Simulation summary

r2SCAN+rVV10 gives AgBi2 (C2/m) an average Bader volume per Ag atom of 20.7 Å³ and an average Bader volume per Bi atom of 30.4 Å³.

DFT-r2SCAN predicts that Cs2CaPd3F12 (R-3m) has a mean net atomic charge of Cs from Bader analysis of 0.95 e, a mean net atomic charge of Ca from Bader analysis of 1.69 e, a mean net atomic charge of Pd from Bader analysis of 1.52 e and a mean net atomic charge of F from Bader analysis of -0.68 e.

DFT-r2SCAN gives Sr3(AsO4)2 (P21/c) a volume per atom of 17.5 A^3/atom.

DFT-r2SCAN gives Sr2PdIrO6 (C2/m) a K/μ of 3.12, a longitudinal sound velocity of 5.05 km/s, a shear-wave speed cs of 2.39 km/s, an average acoustic velocity of 2.69 km/s, a Debye temp. of 337 K and a minimal lattice thermal conductivity (k_min) of 0.96 W/(m·K).

DFT-r2SCAN predicts that RbK3Sb2O5 (Cm) has a 5p orbital population per Sb atom (occupied states) of 1.8, a Sb 5p-band center vs. VBM (occupied states) of -2.81 eV, a 2p orbital population per O atom (occupied states) of 5.1 and an O 2p-band center vs. VBM (occupied states) of -1.81 eV.

DFT-r2SCAN gives Sr2ZnScO5 (Cmc21) an average Bader volume per Sr atom of 15.5 Å³, an average Bader volume per Zn atom of 9.9 Å³, an average Bader volume per Sc atom of 8.6 Å³ and an average Bader volume per O atom of 14.0 Å³.

DFT-r2SCAN predicts that dhcp Co (P63/mmc) has an average Bader volume per Co atom of 10.7 Å³.

r2SCAN+U gives KMo(SO4)2 (P-3) an effective DOS Nv (T = 300 K) of 1.9e+21 cm^-3, an energy separation to the next valence band of the same spin of 0.33 eV and an energy separation between the spin-up and spin-down valence-band maxima of 1.36 eV.